DFT results

compound & space group & system & functional & result \\
\hline
Bi$_2$Ni$_4$S & No. 1 & - & r²SCAN+rVV10 & density ρ 9.30 g/cm³; decomposition energy (negative if stable) 83 meV per atom; E$_{coh}$ 4.07 eV/atom; density of states at the Fermi level 0.71 per eV per atom \\
Sc$_2$AuBiO$_6$ & No. 74 & - & r²SCAN+rVV10 & density ρ 7.50 g/cm³; decomposition energy (negative if stable) 3 meV per atom; E$_{coh}$ 5.55 eV/atom \\
Al$_3$Si & No. 65 & - & DFT (r2SCAN) & density ρ 2.56 g/cm³; decomposition energy (negative if stable) 61 meV per atom; E$_{coh}$ 3.80 eV/atom; density of states at the Fermi level 0.29 per eV per atom \\
Pb$_2$ZrTiO$_6$ (lead zirconate titanate 50/50) & No. 99 & - & DFT (r2SCAN) & density ρ 7.82 g/cm³; decomposition energy (negative if stable) 21 meV per atom; E$_{coh}$ 5.93 eV/atom \\
Fe11Co5 & Pm-3m & - & DFT (r2SCAN) & density ρ 8.27 g/cm³; decomposition energy (negative if stable) 10 meV per atom; E$_{coh}$ 4.83 eV/atom; density of states at the Fermi level 0.42 per eV per atom \\
AlClF$_4$ & No. 14 & - & DFT (r2SCAN) & density ρ 2.80 g/cm³; decomposition energy (negative if stable) 115 meV per atom; E$_{coh}$ 4.03 eV/atom \\
PdOsLu & No. 1 & - & DFT (r2SCAN) & density ρ 14.68 g/cm³; decomposition energy (negative if stable) 114 meV per atom; E$_{coh}$ 6.08 eV/atom; density of states at the Fermi level 0.65 per eV per atom \\
CuAgK$_4$SiF$_{12}$ & No. 109 & - & r²SCAN+U+rVV10 & density ρ 3.40 g/cm³; decomposition energy (negative if stable) 33 meV per atom \\
FeTiAs$_2$ & No. 164 & - & DFT (r2SCAN) & density ρ 5.62 g/cm³; decomposition energy (negative if stable) 226 meV per atom; E$_{coh}$ 4.13 eV/atom; density of states at the Fermi level 0.49 per eV per atom \\
PtN$_8$O$_{22}$ & No. 147 & treated as non-magnetic & r²SCAN+rVV10 & density ρ 2.74 g/cm³; E$_{coh}$ 3.71 eV/atom \\
ZrSr$_2$Se$_4$ & No. 11 & - & DFT (r2SCAN) & density ρ 4.83 g/cm³; decomposition energy (negative if stable) 81 meV per atom; E$_{coh}$ 4.72 eV/atom \\
V$_2$B$_2$O$_5$ & No. 14 & - & r²SCAN+U & density ρ 3.73 g/cm³; decomposition energy (negative if stable) 25 meV per atom \\
TcMn2C & Pnma & - & DFT (r2SCAN) & density ρ 8.18 g/cm³; decomposition energy (negative if stable) 86 meV per atom; E$_{coh}$ 5.08 eV/atom; density of states at the Fermi level 0.44 per eV per atom \\
Cd$_{15}$Hg$_{16}$Ag$_4$Pd$_{14}$S$_{10}$ & No. 115 & - & r²SCAN+rVV10 & density ρ 9.80 g/cm³; decomposition energy (negative if stable) 41 meV per atom; E$_{coh}$ 2.72 eV/atom; density of states at the Fermi level 0.20 per eV per atom \\
CoTaAs$_2$ & No. 194 & - & DFT (r2SCAN) & density ρ 10.47 g/cm³; decomposition energy (negative if stable) 55 meV per atom; E$_{coh}$ 4.99 eV/atom; density of states at the Fermi level 0.44 per eV per atom \\
WSnCoO$_6$ & No. 163 & - & r²SCAN+U+rVV10 & density ρ 7.39 g/cm³; decomposition energy (negative if stable) 175 meV per atom \\
SbBr$_3$Cl$_6$ & No. 2 & - & optB86b-vdW & density ρ 3.07 g/cm³; decomposition energy (negative if stable) 29 meV per atom \\
Sc$_2$Cd$_2$O$_5$ & No. 12 & - & DFT (r2SCAN) & density ρ 5.58 g/cm³; decomposition energy (negative if stable) 40 meV per atom \\
Y$_2$Sr$_2$O$_5$ & No. 63 & - & DFT (r2SCAN) & density ρ 5.16 g/cm³; decomposition energy (negative if stable) 42 meV per atom; E$_{coh}$ 6.33 eV/atom \\
SrTiNb2N5 & Pm & - & DFT (r2SCAN) & density ρ 5.37 g/cm³; decomposition energy (negative if stable) 41 meV per atom; E$_{coh}$ 6.13 eV/atom; density of states at the Fermi level 0.05 per eV per atom \\
TiAl$_2$AuS$_5$ & No. 11 & - & r²SCAN+rVV10 & density ρ 4.48 g/cm³; decomposition energy (negative if stable) 43 meV per atom; E$_{coh}$ 4.67 eV/atom \\
Ru2CuSi & Fm-3m & - & DFT (r2SCAN) & density ρ 9.83 g/cm³; E$_{coh}$ 5.51 eV/atom; density of states at the Fermi level 1.007 per eV per atom \\
AlFeBaLi$_2$As$_2$P & No. 59 & - & DFT (r2SCAN) & density ρ 4.36 g/cm³; decomposition energy (negative if stable) 16 meV per atom; E$_{coh}$ 3.69 eV/atom; density of states at the Fermi level 0.04 per eV per atom \\
LiBC$_7$ & No. 62 & - & BEEF-vdW & density ρ 2.03 g/cm³; decomposition energy (negative if stable) 63 meV per atom \\
CaSi$_2$Sb & No. 129 & - & DFT (r2SCAN) & density ρ 3.74 g/cm³; decomposition energy (negative if stable) 289 meV per atom; E$_{coh}$ 3.75 eV/atom; density of states at the Fermi level 0.32 per eV per atom \\
ZnHfP & No. 11 & - & r²SCAN+rVV10 & density ρ 9.07 g/cm³; decomposition energy (negative if stable) 58 meV per atom; E$_{coh}$ 4.88 eV/atom; density of states at the Fermi level 0.26 per eV per atom \\
monoclinic AlGaO$_3$ & No. 12 & - & DFT (r2SCAN) & density ρ 4.89 g/cm³; E$_{coh}$ 5.69 eV/atom \\
Mo$_2$SnO$_6$ & No. 31 & - & r²SCAN+U+rVV10 & density ρ 6.43 g/cm³; decomposition energy (negative if stable) 11 meV per atom; density of states at the Fermi level 0.07 per eV per atom \\
BiMo$_3$ & No. 164 & - & r²SCAN+rVV10 & density ρ 10.19 g/cm³; decomposition energy (negative if stable) 41 meV per atom; E$_{coh}$ 5.10 eV/atom; density of states at the Fermi level 0.50 per eV per atom \\
CrSi$_3$ & No. 62 & - & DFT (r2SCAN) & density ρ 4.36 g/cm³; decomposition energy (negative if stable) 246 meV per atom; E$_{coh}$ 4.33 eV/atom; density of states at the Fermi level 0.32 per eV per atom \\
BaN$_4$ & No. 69 & - & DFT (r2SCAN) & density ρ 3.55 g/cm³; E$_{coh}$ 4.63 eV/atom; density of states at the Fermi level 0.359 per eV per atom \\
HfAg$_2$GeO$_5$ & No. 62 & - & DFT (r2SCAN) & density ρ 7.62 g/cm³; decomposition energy (negative if stable) 37 meV per atom; E$_{coh}$ 5.25 eV/atom \\